formula, space group, theory, C_abs/V of a small sphere in water (400–700 nm) [μm²/μm³], C_abs/V of a small sphere in water (700–1350 nm) [μm²/μm³]
Sc2CrRh5B2, P4/mbm, DFT-r2SCAN, 14, 4.5
Sc-Ir-Pd-Zn compound ScIrPdZn, F-43m, DFT-r2SCAN, 22, 4.2
SrPd5Au7, Imm2, DFT-r2SCAN, 21, 6.0
Nb-W-Mo compound Nb5W5Mo2, C2/m, DFT-r2SCAN, 11, 4.0